Relaxed structures from a DFT study of the reaction O-H* + AlH3(NMe3) → O-AlH2(NMe3)* + H2 (first ligand exchange) on hydroxylated α-Al2O3(0001), with 15.3 bridging OH per nm²

They can include metastable forms, forms that only their symmetry keeps from distorting, and reference structures, such as a clean host or a free molecule. Many lattices were held, and may come from another functional. Learned potentials proposed many of the starting structures, and made any amorphous part.

A slab (50 Al, 3 C, 33 H, 1 N and 84 O atoms), relaxed in r2SCAN+rVV10 with the first 35 atoms held:
171
Lattice="12.5758 0 0 -6.2879 10.891 0 0 0 25" pbc="T T F"
Al 0.001 0 6
Al 8.085 1.556 6
Al 3.594 3.112 6
Al -0.897 4.668 6
Al 7.187 6.224 6
Al 2.696 7.78 6
Al -1.796 9.335 6
O 11.002 0.59 6.137
O 1.299 1.069 6.137
O 3.871 1.453 6.137
O 6.511 2.146 6.137
O 9.383 2.625 6.137
O -0.621 3.009 6.137
O 2.019 3.702 6.137
O 4.892 4.181 6.137
O 7.464 4.565 6.137
O -2.472 5.258 6.137
O 0.401 5.737 6.137
O 2.972 6.121 6.137
O 5.612 6.814 6.137
O -4.091 7.293 6.137
O -1.519 7.677 6.137
O 1.121 8.369 6.137
O 3.994 8.848 6.137
O 6.565 9.233 6.137
O -3.37 9.925 6.137
O -0.498 10.404 6.137
O 2.074 10.789 6.137
Al 5.391 1.038 7.002
Al 0.899 2.594 7.002
Al 8.984 4.149 7.002
Al 4.492 5.705 7.002
Al 0.001 7.261 7.002
Al -4.491 8.817 7.002
Al 3.594 10.373 7.002
Al 2.697 0.521 7.279
Al 10.78 2.076 7.28
Al 6.288 3.63 7.278
Al 1.796 5.184 7.278
Al -2.693 6.742 7.277
Al 5.392 8.299 7.277
Al 0.897 9.856 7.278
O 4.277 0.068 8.276
O 6.79 0.558 8.276
O 9.599 0.928 8.279
O -0.218 1.622 8.278
O 2.294 2.117 8.278
O 5.107 2.49 8.276
O 7.869 3.178 8.279
O 10.38 3.671 8.275
O 0.615 4.043 8.277
O 3.377 4.735 8.28
O 5.888 5.228 8.273
O 8.7 5.6 8.274
O -1.116 6.291 8.277
O 1.396 6.78 8.273
O 4.207 7.155 8.279
O 6.97 7.845 8.279
O -3.092 8.341 8.277
O -0.283 8.712 8.274
O 2.485 9.398 8.282
O 4.991 9.89 8.284
O -4.773 10.269 8.275
Al 0.007 0.008 9.149
Al 7.19 6.218 9.145
Al 2.69 7.771 9.135
Al -1.79 9.341 9.149
Al 8.085 1.554 9.151
Al 3.594 3.107 9.161
Al -0.897 4.665 9.153
Al 5.383 1.048 9.611
Al 0.899 2.602 9.615
Al 8.98 4.148 9.607
Al 4.48 5.695 9.596
Al -0.011 7.255 9.605
Al -4.477 8.821 9.599
Al 3.591 10.369 9.609
O 1.296 8.275 10.443
O 6.577 9.462 10.447
O 8.364 0.116 10.463
O 11.186 0.466 10.471
O 1.105 0.968 10.467
O 3.863 1.686 10.453
O 6.7 2.032 10.464
O 9.199 2.516 10.46
O -0.629 3.228 10.457
O 2.207 3.602 10.472
O 4.705 4.083 10.459
O 7.46 4.789 10.457
O -2.292 5.146 10.461
O 0.206 5.626 10.455
O 2.957 6.345 10.468
O 5.787 6.696 10.462
O 8.296 7.188 10.458
O -1.521 7.908 10.458
O 3.811 8.72 10.485
O -3.187 9.822 10.463
O -0.687 10.307 10.46
Al 5.437 8.305 11.317
Al 2.695 0.539 11.393
Al 10.781 2.072 11.385
Al 6.286 3.624 11.404
Al 1.782 5.166 11.427
Al -2.689 6.747 11.38
Al 0.89 9.866 11.385
Al 12.544 0.012 11.727
Al 8.067 1.579 11.718
Al 3.575 3.182 11.738
Al -0.927 4.688 11.721
Al 7.185 6.227 11.713
Al 2.613 7.803 11.682
Al -1.826 9.368 11.716
H 4.096 6.123 12.432
O 5.116 2.654 12.546
O 6.953 0.438 12.607
O 9.606 1.09 12.565
O -0.436 1.526 12.633
O 2.449 2.016 12.605
O 7.671 3.096 12.622
O -2.05 3.549 12.606
H 8.423 3.713 12.645
O 0.595 4.214 12.567
O 6.053 5.117 12.592
O 8.72 5.77 12.559
O -1.329 6.219 12.614
O 1.492 6.69 12.554
H -0.567 6.826 12.621
O 4.183 7.141 12.569
O 6.744 7.75 12.599
O -2.948 8.23 12.6
O -0.283 8.897 12.566
O 2.288 9.296 12.627
O 5.122 9.705 12.578
H 3.038 9.918 12.641
O -4.78 10.436 12.569
O -2.227 10.886 12.621
H 4.795 0.634 12.65
H 0.321 2.141 12.663
O 3.198 4.713 12.651
H 7.492 8.373 12.65
H 7.352 0.167 13.438
H -1.635 3.28 13.431
H -2.546 7.937 13.422
H 5.497 9.406 13.412
H 9.769 1.38 13.463
H 2.836 1.782 13.456
H 5.158 2.893 13.481
H 0.805 4.447 13.489
H 6.362 4.846 13.46
H 8.895 6.007 13.469
H 1.581 6.481 13.491
H -0.142 9.196 13.465
H -4.609 10.711 13.47
H 4.262 7.13 13.563
Al 3.234 4.769 14.496
H 4.008 3.366 14.811
H 1.62 4.978 14.771
H 4.058 6.188 14.752
N 3.226 4.839 16.816
H 2.961 2.768 16.933
H 1.462 3.72 16.916
H 5.079 3.874 16.911
H 5.153 5.647 16.89
H 1.563 6.103 16.89
H 3.133 6.927 16.862
C 2.483 3.677 17.302
C 4.61 4.786 17.285
C 2.587 6.073 17.268
H 2.453 3.65 18.402
H 4.663 4.798 18.384
H 2.571 6.14 18.366

A slab (50 Al, 3 C, 33 H, 1 N and 84 O atoms), relaxed in r2SCAN+rVV10 with the first 35 atoms held:
171
Lattice="12.5758 0 0 -6.2879 10.891 0 0 0 25" pbc="T T F"
Al 0.001 0 6
Al 8.085 1.556 6
Al 3.594 3.112 6
Al -0.897 4.668 6
Al 7.187 6.224 6
Al 2.696 7.78 6
Al -1.796 9.335 6
O 11.002 0.59 6.137
O 1.299 1.069 6.137
O 3.871 1.453 6.137
O 6.511 2.146 6.137
O 9.383 2.625 6.137
O -0.621 3.009 6.137
O 2.019 3.702 6.137
O 4.892 4.181 6.137
O 7.464 4.565 6.137
O -2.472 5.258 6.137
O 0.401 5.737 6.137
O 2.972 6.121 6.137
O 5.612 6.814 6.137
O -4.091 7.293 6.137
O -1.519 7.677 6.137
O 1.121 8.369 6.137
O 3.994 8.848 6.137
O 6.565 9.233 6.137
O -3.37 9.925 6.137
O -0.498 10.404 6.137
O 2.074 10.789 6.137
Al 5.391 1.038 7.002
Al 0.899 2.594 7.002
Al 8.984 4.149 7.002
Al 4.492 5.705 7.002
Al 0.001 7.261 7.002
Al -4.491 8.817 7.002
Al 3.594 10.373 7.002
Al 2.696 0.519 7.28
Al 10.781 2.075 7.28
Al 6.289 3.63 7.278
Al 1.797 5.186 7.279
Al -2.694 6.743 7.278
Al 5.39 8.299 7.279
Al 0.899 9.854 7.278
O 4.277 0.067 8.277
O 6.788 0.56 8.275
O 9.599 0.932 8.276
O -0.215 1.622 8.279
O 2.295 2.117 8.28
O 5.107 2.489 8.277
O 7.87 3.179 8.277
O 10.382 3.671 8.274
O 0.618 4.042 8.278
O 3.377 4.731 8.28
O 5.887 5.225 8.276
O 8.699 5.6 8.274
O -1.113 6.29 8.276
O 1.398 6.781 8.274
O 4.206 7.152 8.279
O 6.969 7.846 8.279
O -3.093 8.339 8.275
O -0.282 8.711 8.273
O 2.48 9.402 8.275
O 4.992 9.894 8.276
O -4.774 10.268 8.278
Al 8.087 1.554 9.148
Al -0.894 4.666 9.146
Al 7.186 6.221 9.144
Al 2.693 7.779 9.149
Al -1.792 9.334 9.146
Al 0.002 0.001 9.153
Al 3.595 3.108 9.154
Al 5.388 1.041 9.607
Al 0.897 2.596 9.613
Al 8.981 4.149 9.603
Al 4.48 5.703 9.602
Al 0.003 7.256 9.606
Al -4.493 8.821 9.604
Al 3.592 10.371 9.606
O 8.362 0.122 10.457
O 11.187 0.474 10.466
O 1.11 0.965 10.467
O 3.866 1.681 10.455
O 6.699 2.036 10.46
O 9.196 2.519 10.458
O -0.627 3.23 10.458
O 2.203 3.593 10.487
O 4.7 4.081 10.468
O 7.464 4.791 10.456
O -2.291 5.147 10.457
O 0.21 5.623 10.458
O 2.958 6.328 10.466
O 5.795 6.696 10.467
O 8.303 7.188 10.453
O -1.516 7.903 10.455
O 1.309 8.261 10.452
O 3.805 8.739 10.454
O 6.565 9.457 10.459
O -3.184 9.815 10.461
O -0.681 10.301 10.459
Al 2.696 0.522 11.38
Al 10.78 2.069 11.38
Al 6.29 3.634 11.381
Al 1.791 5.173 11.423
Al -2.688 6.746 11.373
Al 5.393 8.3 11.385
Al 0.907 9.849 11.377
Al 12.55 0.01 11.728
Al 8.062 1.577 11.714
Al 3.578 3.15 11.726
Al -0.935 4.686 11.706
Al 7.186 6.251 11.707
Al 2.681 7.791 11.712
Al -1.815 9.36 11.71
H 4.389 6.367 12.406
O 5.13 2.65 12.537
O 6.95 0.437 12.609
H 4.827 0.607 12.632
O 9.602 1.099 12.56
O -0.43 1.535 12.629
O 2.466 1.988 12.622
O 7.666 3.103 12.622
O 10.518 3.552 12.598
H 8.431 3.707 12.639
O 0.579 4.219 12.589
O 6.059 5.125 12.606
O 8.719 5.769 12.558
O -1.323 6.216 12.614
O 1.513 6.683 12.557
H -0.566 6.829 12.608
O 4.228 7.315 12.566
O 6.781 7.769 12.609
O -2.937 8.225 12.599
H 7.529 8.391 12.63
O -0.277 8.886 12.567
O 2.282 9.308 12.619
O 5.121 9.759 12.588
H 3.046 9.913 12.644
O -4.766 10.434 12.562
O -2.213 10.879 12.62
H 0.322 2.153 12.66
O 3.164 4.638 12.687
H 7.377 0.142 13.418
H 2.905 1.678 13.421
H -1.643 3.269 13.418
H 6.481 4.81 13.411
H -2.522 7.931 13.415
H 5.429 9.402 13.426
H 9.772 1.369 13.463
H 5.266 2.834 13.469
H 0.684 4.548 13.489
H 8.885 6.05 13.458
H 1.62 6.519 13.499
H -0.134 9.203 13.46
H -4.606 10.699 13.468
H 4.348 6.468 14.171
Al 3.157 4.604 14.424
H 4.486 6.031 14.797
H 3.916 3.282 14.927
H 1.71 5.165 14.878
H 3.752 7.27 16.498
H 5.591 5.72 16.592
N 3.558 5.185 16.7
H 2.09 6.677 16.683
H 5.271 3.985 16.808
C 3.12 6.547 17.018
H 3.024 3.206 17.135
H 1.673 4.36 17.094
C 4.954 4.99 17.097
C 2.71 4.217 17.401
H 3.177 6.74 18.099
H 5.081 5.111 18.183
H 2.787 4.345 18.49

A slab (50 Al, 3 C, 33 H, 1 N and 84 O atoms), relaxed in r2SCAN+rVV10 with the first 35 atoms held:
171
Lattice="12.5758 0 0 -6.2879 10.891 0 0 0 25" pbc="T T F"
Al 0.001 0 6
Al 8.085 1.556 6
Al 3.594 3.112 6
Al -0.897 4.668 6
Al 7.187 6.224 6
Al 2.696 7.78 6
Al -1.796 9.335 6
O 11.002 0.59 6.137
O 1.299 1.069 6.137
O 3.871 1.453 6.137
O 6.511 2.146 6.137
O 9.383 2.625 6.137
O -0.621 3.009 6.137
O 2.019 3.702 6.137
O 4.892 4.181 6.137
O 7.464 4.565 6.137
O -2.472 5.258 6.137
O 0.401 5.737 6.137
O 2.972 6.121 6.137
O 5.612 6.814 6.137
O -4.091 7.293 6.137
O -1.519 7.677 6.137
O 1.121 8.369 6.137
O 3.994 8.848 6.137
O 6.565 9.233 6.137
O -3.37 9.925 6.137
O -0.498 10.404 6.137
O 2.074 10.789 6.137
Al 5.391 1.038 7.002
Al 0.899 2.594 7.002
Al 8.984 4.149 7.002
Al 4.492 5.705 7.002
Al 0.001 7.261 7.002
Al -4.491 8.817 7.002
Al 3.594 10.373 7.002
Al 2.696 0.519 7.28
Al 10.781 2.075 7.279
Al 6.288 3.63 7.277
Al 1.797 5.186 7.279
Al -2.694 6.743 7.277
Al 5.39 8.299 7.279
Al 0.899 9.854 7.277
O 4.276 0.068 8.278
O 6.788 0.56 8.275
O 9.599 0.932 8.277
O -0.216 1.622 8.28
O 2.295 2.117 8.281
O 5.108 2.489 8.278
O 7.869 3.178 8.278
O 10.381 3.671 8.275
O 0.618 4.042 8.278
O 3.377 4.731 8.28
O 5.887 5.225 8.276
O 8.699 5.6 8.274
O -1.114 6.29 8.277
O 1.398 6.781 8.275
O 4.206 7.152 8.279
O 6.969 7.846 8.279
O -3.093 8.339 8.275
O -0.282 8.711 8.274
O 2.48 9.402 8.275
O 4.992 9.894 8.277
O -4.774 10.268 8.278
Al 8.087 1.554 9.148
Al -0.894 4.667 9.146
Al 7.186 6.221 9.144
Al 2.693 7.779 9.15
Al -1.792 9.335 9.146
Al 0.002 0.001 9.154
Al 3.595 3.108 9.155
Al 5.388 1.041 9.607
Al 0.897 2.596 9.613
Al 8.981 4.149 9.602
Al 4.481 5.703 9.603
Al 0.002 7.257 9.606
Al -4.493 8.822 9.605
Al 3.591 10.371 9.606
O 8.362 0.122 10.459
O 11.186 0.474 10.467
O 1.109 0.966 10.469
O 3.866 1.682 10.456
O 6.699 2.036 10.461
O 9.196 2.519 10.46
O -0.627 3.23 10.459
O 2.202 3.594 10.486
O 4.7 4.082 10.47
O 7.465 4.791 10.456
O -2.292 5.147 10.457
O 0.208 5.623 10.457
O 2.958 6.328 10.465
O 5.796 6.697 10.466
O 8.303 7.188 10.453
O -1.516 7.904 10.457
O 1.308 8.262 10.452
O 3.805 8.739 10.455
O 6.565 9.458 10.46
O -3.184 9.815 10.462
O -0.681 10.302 10.46
Al 2.696 0.523 11.382
Al 10.779 2.068 11.379
Al 6.291 3.635 11.381
Al 1.789 5.174 11.42
Al -2.689 6.747 11.372
Al 5.393 8.299 11.386
Al 0.907 9.849 11.379
Al 12.55 0.01 11.73
Al 8.062 1.577 11.714
Al 3.577 3.151 11.727
Al -0.937 4.686 11.705
Al 7.187 6.252 11.706
Al 2.681 7.792 11.713
Al -1.815 9.36 11.71
H 4.384 6.366 12.404
O 5.13 2.652 12.539
O 6.951 0.436 12.612
H 4.826 0.606 12.629
O 9.602 1.099 12.563
O -0.431 1.536 12.631
O 2.465 1.989 12.619
O 7.666 3.102 12.624
O 10.519 3.551 12.601
H 8.43 3.707 12.639
O 0.577 4.221 12.589
O 6.061 5.124 12.603
O 8.719 5.77 12.559
O -1.323 6.216 12.614
O 1.511 6.684 12.553
H -0.567 6.83 12.606
O 4.227 7.314 12.566
O 6.781 7.769 12.61
O -2.936 8.225 12.601
H 7.529 8.392 12.632
O -0.277 8.887 12.57
O 2.282 9.307 12.621
O 5.121 9.758 12.589
H 3.046 9.912 12.645
O -4.767 10.438 12.568
O -2.214 10.878 12.619
H 0.323 2.152 12.658
O 3.162 4.639 12.685
H 7.387 0.14 13.417
H 2.897 1.69 13.426
H -1.634 3.262 13.415
H 6.485 4.812 13.408
H -2.515 7.93 13.414
H 5.435 9.401 13.425
H 9.77 1.38 13.463
H 5.278 2.825 13.47
H 0.675 4.562 13.486
H 8.884 6.062 13.456
H 1.616 6.518 13.494
H -0.138 9.211 13.461
H -4.605 10.717 13.47
H 4.381 6.446 14.166
Al 3.126 4.602 14.423
H 4.533 5.984 14.767
H 3.825 3.254 14.942
H 1.685 5.196 14.854
H 3.789 7.295 16.396
H 5.576 5.687 16.552
H 2.107 6.763 16.581
N 3.526 5.225 16.663
H 5.196 3.973 16.838
C 3.129 6.61 16.932
H 1.613 4.47 17.065
C 4.912 4.999 17.081
H 2.928 3.28 17.168
C 2.642 4.309 17.39
H 3.181 6.835 18.007
H 5.032 5.164 18.162
H 2.71 4.48 18.474

A slab (50 Al, 3 C, 33 H, 1 N and 84 O atoms), relaxed in r2SCAN+rVV10 with the first 35 atoms held:
171
Lattice="12.5758 0 0 -6.2879 10.891 0 0 0 25" pbc="T T F"
Al 0.001 0 6
Al 8.085 1.556 6
Al 3.594 3.112 6
Al -0.897 4.668 6
Al 7.187 6.224 6
Al 2.696 7.78 6
Al -1.796 9.335 6
O 11.002 0.59 6.137
O 1.299 1.069 6.137
O 3.871 1.453 6.137
O 6.511 2.146 6.137
O 9.383 2.625 6.137
O -0.621 3.009 6.137
O 2.019 3.702 6.137
O 4.892 4.181 6.137
O 7.464 4.565 6.137
O -2.472 5.258 6.137
O 0.401 5.737 6.137
O 2.972 6.121 6.137
O 5.612 6.814 6.137
O -4.091 7.293 6.137
O -1.519 7.677 6.137
O 1.121 8.369 6.137
O 3.994 8.848 6.137
O 6.565 9.233 6.137
O -3.37 9.925 6.137
O -0.498 10.404 6.137
O 2.074 10.789 6.137
Al 5.391 1.038 7.002
Al 0.899 2.594 7.002
Al 8.984 4.149 7.002
Al 4.492 5.705 7.002
Al 0.001 7.261 7.002
Al -4.491 8.817 7.002
Al 3.594 10.373 7.002
Al 2.696 0.52 7.28
Al 10.781 2.075 7.279
Al 6.288 3.631 7.278
Al 1.797 5.186 7.279
Al -2.694 6.742 7.277
Al 5.39 8.299 7.279
Al 0.899 9.854 7.277
O 4.277 0.067 8.278
O 6.788 0.559 8.276
O 9.599 0.932 8.277
O -0.215 1.622 8.279
O 2.296 2.116 8.28
O 5.108 2.489 8.277
O 7.869 3.178 8.278
O 10.38 3.671 8.274
O 0.618 4.042 8.278
O 3.377 4.732 8.28
O 5.887 5.226 8.276
O 8.699 5.6 8.274
O -1.114 6.29 8.277
O 1.398 6.782 8.274
O 4.207 7.153 8.281
O 6.969 7.846 8.279
O -3.093 8.339 8.276
O -0.282 8.711 8.274
O 2.48 9.402 8.275
O 4.992 9.894 8.276
O -4.774 10.268 8.279
Al 8.087 1.554 9.148
Al -0.895 4.665 9.147
Al 7.186 6.221 9.143
Al 2.692 7.78 9.148
Al -1.792 9.334 9.145
Al 0.001 0 9.153
Al 3.596 3.109 9.153
Al 5.389 1.04 9.607
Al 0.897 2.596 9.612
Al 8.981 4.148 9.603
Al 4.481 5.705 9.608
Al 0.003 7.256 9.606
Al -4.493 8.822 9.605
Al 3.592 10.372 9.605
O 8.362 0.121 10.46
O 11.187 0.474 10.466
O 1.111 0.967 10.468
O 3.868 1.681 10.456
O 6.698 2.035 10.462
O 9.196 2.518 10.458
O -0.63 3.229 10.454
O 2.207 3.592 10.483
O 4.703 4.081 10.466
O 7.464 4.791 10.456
O -2.291 5.147 10.456
O 0.208 5.622 10.457
O 2.955 6.329 10.465
O 5.798 6.697 10.468
O 8.303 7.188 10.454
O -1.515 7.903 10.457
O 1.308 8.261 10.454
O 3.805 8.741 10.454
O 6.565 9.457 10.462
O -3.183 9.816 10.461
O -0.68 10.3 10.461
Al 2.698 0.524 11.382
Al 10.78 2.069 11.379
Al 6.29 3.634 11.381
Al 1.789 5.171 11.417
Al -2.689 6.745 11.372
Al 5.389 8.296 11.388
Al 0.908 9.847 11.379
Al 12.552 0.013 11.727
Al 8.062 1.578 11.714
Al 3.582 3.151 11.723
Al -0.934 4.687 11.708
Al 7.188 6.248 11.705
Al 2.691 7.786 11.709
Al -1.815 9.36 11.708
O 5.13 2.658 12.544
H 4.397 6.386 12.543
O 6.951 0.435 12.611
H 4.829 0.607 12.632
O 9.601 1.1 12.564
O -0.429 1.537 12.627
O 2.476 1.994 12.632
O 7.667 3.106 12.618
O 10.521 3.552 12.6
H 8.432 3.709 12.633
O 0.585 4.211 12.566
O 6.06 5.128 12.612
O 8.72 5.766 12.555
O -1.325 6.216 12.615
O 1.513 6.681 12.551
H -0.576 6.838 12.606
O 4.23 7.344 12.578
O 6.789 7.771 12.614
O -2.939 8.227 12.594
H 7.537 8.395 12.614
O -0.278 8.888 12.576
O 2.285 9.305 12.622
O 5.124 9.766 12.589
H 3.045 9.915 12.639
O -4.765 10.438 12.566
O -2.211 10.879 12.62
H 0.32 2.159 12.651
O 3.17 4.652 12.673
H 7.381 0.151 13.423
H 2.923 1.665 13.42
H -1.642 3.273 13.422
H 6.495 4.793 13.403
H -2.541 7.936 13.419
H 5.438 9.416 13.427
H 9.771 1.383 13.463
H 5.259 2.858 13.475
H 0.724 4.433 13.496
H 8.897 6.027 13.459
H 1.527 6.55 13.5
H -0.158 9.241 13.459
H -4.608 10.715 13.47
Al 3.142 4.6 14.398
H 5.478 6.853 14.468
H 3.255 7.821 14.508
H 8.072 7.624 14.905
H 4.055 3.434 15.028
H 1.629 4.765 14.967
C 5.294 6.415 15.449
H -4.14 7.445 15.535
C 3.083 7.383 15.49
H 5.858 5.486 15.558
N 3.85 6.118 15.61
H 2.021 7.168 15.634
H 5.611 7.113 16.234
H 3.41 8.082 16.27
C 3.633 5.577 16.972
H 4.225 4.67 17.102
H 2.576 5.338 17.102
H 3.933 6.325 17.714

A slab (50 Al, 3 C, 33 H, 1 N and 84 O atoms), relaxed in r2SCAN+rVV10 with the first 35 atoms held:
171
Lattice="12.5758 0 0 -6.2879 10.891 0 0 0 25" pbc="T T F"
Al 0.001 0 6
Al 8.085 1.556 6
Al 3.594 3.112 6
Al -0.897 4.668 6
Al 7.187 6.224 6
Al 2.696 7.78 6
Al -1.796 9.335 6
O 11.002 0.59 6.137
O 1.299 1.069 6.137
O 3.871 1.453 6.137
O 6.511 2.146 6.137
O 9.383 2.625 6.137
O -0.621 3.009 6.137
O 2.019 3.702 6.137
O 4.892 4.181 6.137
O 7.464 4.565 6.137
O -2.472 5.258 6.137
O 0.401 5.737 6.137
O 2.972 6.121 6.137
O 5.612 6.814 6.137
O -4.091 7.293 6.137
O -1.519 7.677 6.137
O 1.121 8.369 6.137
O 3.994 8.848 6.137
O 6.565 9.233 6.137
O -3.37 9.925 6.137
O -0.498 10.404 6.137
O 2.074 10.789 6.137
Al 5.391 1.038 7.002
Al 0.899 2.594 7.002
Al 8.984 4.149 7.002
Al 4.492 5.705 7.002
Al 0.001 7.261 7.002
Al -4.491 8.817 7.002
Al 3.594 10.373 7.002
Al 2.697 0.521 7.279
Al 10.78 2.076 7.28
Al 6.288 3.63 7.279
Al 1.796 5.184 7.278
Al -2.693 6.742 7.277
Al 5.392 8.299 7.277
Al 0.897 9.856 7.278
O 4.277 0.068 8.276
O 6.789 0.558 8.275
O 9.599 0.928 8.279
O -0.218 1.622 8.278
O 2.294 2.118 8.278
O 5.107 2.49 8.276
O 7.869 3.178 8.278
O 10.38 3.671 8.275
O 0.615 4.043 8.276
O 3.377 4.735 8.28
O 5.888 5.229 8.273
O 8.7 5.6 8.274
O -1.116 6.291 8.277
O 1.396 6.78 8.273
O 4.207 7.154 8.279
O 6.97 7.845 8.279
O -3.092 8.341 8.277
O -0.283 8.712 8.274
O 2.485 9.398 8.282
O 4.991 9.89 8.284
O -4.773 10.269 8.274
Al 0.007 0.008 9.149
Al 7.19 6.218 9.145
Al 2.69 7.77 9.135
Al -1.79 9.341 9.15
Al 8.085 1.554 9.151
Al 3.594 3.106 9.16
Al -0.897 4.665 9.153
Al 5.383 1.048 9.611
Al 0.898 2.602 9.615
Al 8.981 4.147 9.607
Al 4.48 5.695 9.596
Al -0.011 7.256 9.605
Al -4.477 8.821 9.599
Al 3.591 10.369 9.609
O 1.297 8.275 10.443
O 6.578 9.462 10.446
O 8.363 0.115 10.463
O 11.186 0.465 10.47
O 1.105 0.968 10.467
O 3.863 1.686 10.452
O 6.7 2.033 10.463
O 9.199 2.515 10.46
O -0.63 3.228 10.456
O 2.207 3.602 10.471
O 4.706 4.083 10.459
O 7.46 4.79 10.456
O -2.292 5.146 10.46
O 0.206 5.626 10.454
O 2.957 6.345 10.469
O 5.786 6.697 10.462
O 8.296 7.187 10.458
O -1.522 7.908 10.457
O 3.811 8.72 10.486
O -3.186 9.822 10.463
O -0.686 10.306 10.46
Al 5.438 8.306 11.316
Al 2.695 0.539 11.392
Al 10.781 2.072 11.385
Al 6.286 3.625 11.404
Al 1.782 5.166 11.426
Al -2.689 6.747 11.381
Al 0.89 9.865 11.386
Al 12.544 0.012 11.726
Al 8.067 1.579 11.719
Al 3.576 3.182 11.737
Al -0.927 4.688 11.721
Al 7.185 6.228 11.713
Al 2.613 7.803 11.682
Al -1.826 9.368 11.716
H 4.096 6.123 12.434
O 5.117 2.655 12.545
O 6.952 0.438 12.605
O 9.606 1.089 12.564
O -0.436 1.526 12.632
O 2.45 2.016 12.604
O 7.671 3.096 12.621
O 10.525 3.549 12.604
H 8.424 3.712 12.646
O 0.595 4.214 12.565
O 6.053 5.117 12.592
O 8.72 5.77 12.558
O -1.329 6.219 12.614
O 1.492 6.69 12.554
H -0.567 6.826 12.62
O 4.183 7.141 12.572
O 6.744 7.751 12.599
O -2.949 8.23 12.599
H 7.493 8.373 12.649
O -0.282 8.895 12.565
O 2.287 9.296 12.628
O 5.122 9.705 12.578
H 3.037 9.918 12.644
O -4.78 10.437 12.568
O -2.227 10.886 12.621
H 4.797 0.633 12.65
H 0.321 2.141 12.663
O 3.198 4.712 12.65
H 7.341 0.172 13.443
H -1.641 3.28 13.432
H -2.552 7.94 13.425
H 5.5 9.406 13.411
H 9.769 1.373 13.464
H 2.839 1.779 13.453
H 5.157 2.895 13.48
H 0.806 4.444 13.488
H 6.361 4.848 13.461
H 8.895 6.003 13.47
H 1.582 6.482 13.491
H -0.137 9.184 13.467
H -4.608 10.71 13.47
H 4.259 7.131 13.565
Al 3.233 4.762 14.493
H 4.012 3.361 14.804
H 1.618 4.968 14.768
H 4.051 6.18 14.76
N 3.211 4.81 16.819
H 2.95 2.737 16.913
H 1.449 3.686 16.894
H 5.065 3.849 16.917
H 5.135 5.622 16.917
H 1.547 6.075 16.883
H 3.119 6.897 16.893
C 2.467 3.642 17.287
C 4.591 4.755 17.298
C 2.565 6.038 17.277
H 2.428 3.604 18.387
H 4.636 4.754 18.398
H 2.531 6.09 18.376
